Calculated properties

At the SevenNet-0 (machine-learned potential) level, Ga3Cd3As3SeS2 [Cm, no. 8] (remark: without LO-TO splitting) shows a maximum zone-center phonon frequency (no LO-TO splitting) of 266 cm⁻¹.
According to r2SCAN meta-GGA, Sn2Ag [Fm-3m, no. 225] (remark: without LO-TO splitting) has a maximum zone-center phonon frequency (no LO-TO splitting) of 115 cm⁻¹.
According to DFT (PBEsol), IrRuNbMg [F-43m, no. 216] (remark: without LO-TO splitting) has a maximum zone-center phonon frequency (no LO-TO splitting) of 335 cm⁻¹.
At the r2SCAN meta-GGA level, Nb3B4 [Immm, no. 71] (remark: without LO-TO splitting) shows a maximum zone-center phonon frequency (no LO-TO splitting) of 747 cm⁻¹.
At the r2SCAN meta-GGA level, Mg3Cd3S2Se4 [P-3m1, no. 164] (remark: without LO-TO splitting) shows a maximum zone-center phonon frequency (no LO-TO splitting) of 325 cm⁻¹.
At the PET-OMat-S (machine-learned potential) level, HfTi4C4 [I4/m, no. 87] (remark: without LO-TO splitting) shows a maximum zone-center phonon frequency (no LO-TO splitting) of 637 cm⁻¹.
At the MACE-MPA-0 (machine-learned potential) level, Cu2YGeAs [I4mm, no. 107] (fixed YRu2GeAs cell) (remark: without LO-TO splitting) shows a maximum zone-center phonon frequency (no LO-TO splitting) of 237 cm⁻¹.
According to PET-OMAD-S (machine-learned potential), Mg6Ga3Si2Ge [C2] (remark: without LO-TO splitting) has a maximum zone-center phonon frequency (no LO-TO splitting) of 318 cm⁻¹.
At the GFN1-xTB (tight binding) level, titanium monosulfide (TiS) [P-62m, no. 189] (remark: doubtful: it relaxed to a cell whose proportions differ from the given one's by over 8%; without LO-TO splitting) shows a maximum zone-center phonon frequency (no LO-TO splitting) of 303 cm⁻¹.
According to HSE06 hybrid DFT, CuPtSr2As2 [P-6m2, no. 187] (remark: without LO-TO splitting) has a maximum zone-center phonon frequency (no LO-TO splitting) of 226 cm⁻¹.
At the r²SCAN+rVV10 level, Nb3TiS5Se3 [P3m1, no. 156] (remark: without LO-TO splitting) shows a maximum zone-center phonon frequency (no LO-TO splitting) of 398 cm⁻¹.
At the PET-OMAD-S (machine-learned potential) level, AlScSr2O6 [Fm-3m, no. 225] (remark: without LO-TO splitting) shows a maximum zone-center phonon frequency (no LO-TO splitting) of 738 cm⁻¹.
According to HSE06 hybrid DFT, Al2ZnSiP4 [I-42m, no. 121] (remark: without LO-TO splitting) has a maximum zone-center phonon frequency (no LO-TO splitting) of 488 cm⁻¹.
According to r²SCAN+D3(BJ), Hf2S3Se [Pm] (-0.75% biaxial strain in the (100) plane) (remark: without LO-TO splitting) has a maximum zone-center phonon frequency (no LO-TO splitting) of 330 cm⁻¹.
According to N12, CuTaO3 [R-3c] (remark: without LO-TO splitting) has a maximum zone-center phonon frequency (no LO-TO splitting) of 854 cm⁻¹.
At the r2SCAN meta-GGA level, TaGa2AsO8 [Cmmm, no. 65] ((010) biaxial strain, ε∥ = -3.6%, ε⊥ = 0) (remark: without LO-TO splitting) shows a maximum zone-center phonon frequency (no LO-TO splitting) of 1017 cm⁻¹.
According to DFT (PBEsol), InGaAsSb [P3m1, no. 156] (+1.5% equibiaxial strain in (11-20)) (remark: without LO-TO splitting) has a maximum zone-center phonon frequency (no LO-TO splitting) of 241 cm⁻¹.
According to SevenNet-l3i5 (machine-learned potential), CuRu2Hf3 [P4/mmm, no. 123] (remark: without LO-TO splitting) has a maximum zone-center phonon frequency (no LO-TO splitting) of 161 cm⁻¹.
At the SevenNet-0 (machine-learned potential) level, ordered Ge0.25Sn0.625Si0.125 [Cmm2, no. 35] (+3% equibiaxial strain in (001)) (remark: without LO-TO splitting) shows a maximum zone-center phonon frequency (no LO-TO splitting) of 310 cm⁻¹.
According to DFT (PBEsol), Ga2CuLa [R-3m, no. 166] (fixed LaAuGa2 cell) (remark: without LO-TO splitting) has a maximum zone-center phonon frequency (no LO-TO splitting) of 164 cm⁻¹.
At the DFT (PBEsol) level, Sn2TaZrS8 [C2/m, no. 12] (remark: without LO-TO splitting) shows a maximum zone-center phonon frequency (no LO-TO splitting) of 348 cm⁻¹.
At the r2SCAN meta-GGA level, Zr4CN [Cmmm, no. 65] ((010) biaxial strain, ε∥ = +2%, ε⊥ = 0) (remark: without LO-TO splitting) shows a maximum zone-center phonon frequency (no LO-TO splitting) of 564 cm⁻¹.
At the r2SCAN meta-GGA level, CoHfGe2 [P4/nmm, no. 129] (remark: without LO-TO splitting) shows a maximum zone-center phonon frequency (no LO-TO splitting) of 314 cm⁻¹.
According to HSE06 hybrid DFT, CuRuTi2 [Fm-3m, no. 225] (remark: without LO-TO splitting) has a maximum zone-center phonon frequency (no LO-TO splitting) of 259 cm⁻¹.
At the rigid-ion Morse (force field) level, spinel nickel germanate (pressure: 4 GPa) (remark: without LO-TO splitting) shows a maximum zone-center phonon frequency (no LO-TO splitting) of 914 cm⁻¹.
According to AM05, ZnBaOSe [Cmcm, no. 63] (remark: without LO-TO splitting) has a maximum zone-center phonon frequency (no LO-TO splitting) of 611 cm⁻¹.
According to HSEsol, SnNiF6 [R-3, no. 148] (remark: without LO-TO splitting) has a maximum zone-center phonon frequency (no LO-TO splitting) of 646 cm⁻¹.
According to DFT (PBEsol), ZrNbSi2Sb2 [P4mm] (remark: without LO-TO splitting) has a maximum zone-center phonon frequency (no LO-TO splitting) of 338 cm⁻¹.
According to DFT (PBEsol), ZnNb [P21/m, no. 11] (remark: without LO-TO splitting) has a maximum zone-center phonon frequency (no LO-TO splitting) of 245 cm⁻¹.
According to HSE06 hybrid DFT, NaIBr2 [P63/mmc, no. 194] (remark: without LO-TO splitting) has a maximum zone-center phonon frequency (no LO-TO splitting) of 211 cm⁻¹.
At the HSE06 hybrid DFT level, CuAg2Mg [I4/mmm, no. 139] (-2.4% equibiaxial strain in (110)) (remark: without LO-TO splitting) shows a maximum zone-center phonon frequency (no LO-TO splitting) of 261 cm⁻¹.
At the SevenNet-0+D3(BJ) (machine-learned potential) level, lithium hexafluorosilicate (Li2SiF6) [P-31m, no. 162] (remark: without LO-TO splitting) shows a maximum zone-center phonon frequency (no LO-TO splitting) of 645 cm⁻¹.